Computed values

rVV10 run on monoclinic Sn3Se3S in P21/m, no. 11, nanosheet, 2 layers finished: E_vac − E_CBM = 4.78 eV
r2SCAN run on tetragonal SnGe4C in I-4m2, no. 119, (100) slab, 5.7 Å film, hydrogen-capped finished: E_vac − E_CBM = 3.93 eV
HSE06@PBE run on alpha-Ga2O3 in R-3c, (0001) surface, 9.0 Å film finished: E_vac − E_CBM = 3.45 eV; vs experimental value: Ga2O3 (C2/m): electron affinity = 4 eV (approximate)
PBEsol run on PbS2 in Pnnm, (010) surface, 10.5 Å film finished: E_vac − E_CBM = 3.62 eV
HSE06 run on ZrS2I2, substitutional Se impurity at the I site in a sheet, 1 in 12 finished: E_vac − E_CBM = 5.30 eV
optB86b-vdW run on trigonal RhPCl2 in P3m1, no. 156, nanosheet, 1 layer (remark: doubtful) finished: E_vac − E_CBM = 5.02 eV
r2SCAN+D3(BJ)-ATM run on CuI, neutral I vacancy in a sheet, 36-atom cell finished: E_vac − E_CBM = 5.00 eV
HSE12 run on monoclinic InTeS in P21/c, no. 14, (001) slab, 13.2 Å film finished: E_vac − E_CBM = 4.68 eV
r2SCAN+rVV10 run on CoC4N2H4Cl2, substitutional Si impurity at the C site in a sheet, 1 in 8 (remark: doubtful) finished: E_vac − E_CBM = 4.26 eV
r2SCAN run on orthorhombic scandium(III) sulfide in Fddd, no. 70, (010) slab, 5.1 Å film finished: E_vac − E_CBM = 3.93 eV
HSE06 run on Fr2SnI4, (100) film, about 9 Å thick (on the ordered crystal's own axes), with Cl for the outermost I finished: E_vac − E_CBM = 2.90 eV
WC run on tetragonal Na4SnSe4 in P-421c, no. 114, (001) slab, 14.5 Å film finished: E_vac − E_CBM = 4.08 eV